Si0.5Ge0.5(100)-2×1:H (one per dimer atom) + O (3.3 per nm²), recoil ejection of O from the surface, one trajectory with 12.35 eV imparted along the outward normal to O lying 1.36 Å below the uppermost atom and held to the surface by 2 O-Si bonds, 1.22 nm² surface cell at 0 K | r²SCAN molecular dynamics | rise of the O (at 4.53 fs): 0.54 Å | rise of the O (at 9.65 fs): 1.07 Å | rise of the O (at 14.75 fs): 1.51 Å | rise of the O (at 22.11 fs): 2.03 Å | rise of the O (at 30.63 fs): 2.51 Å | rise of the O (at 42.92 fs): 3.02 Å
(100) surface of TiN, initially bare, where 11.2 N per nm² are each replaced by 2 O, recoil ejection of O from the surface, one trajectory with 11.31 eV imparted along the outward normal to O lying 0.08 Å below the uppermost atom and held to the surface by 2 O-Ti bonds, 0.71 nm² surface cell at 0 K | r²SCAN molecular dynamics | rise of the O (at 4.71 fs): 0.54 Å | rise of the O (at 9.97 fs): 1.07 Å | rise of the O (at 15.22 fs): 1.51 Å | rise of the O (at 22.88 fs): 2.03 Å | rise of the O (at 31.93 fs): 2.54 Å | rise of the O (at 42.42 fs): 3.02 Å
bare bixbyite Y2O3(111), recoil ejection of O from the surface, outermost O atom with 3 O-Y bonds to the surface, 10.19 eV recoil along the outward surface normal, 1.94 nm² cell, 0 K, single trajectory | r²SCAN molecular dynamics | rise of the O (at 4.94 fs): 0.54 Å | rise of the O (at 10.41 fs): 1.07 Å | rise of the O (at 15.8 fs): 1.51 Å | rise of the O (at 23.86 fs): 2.04 Å | rise of the O (at 33.86 fs): 2.57 Å | rise of the O (at 43.33 fs): 3.01 Å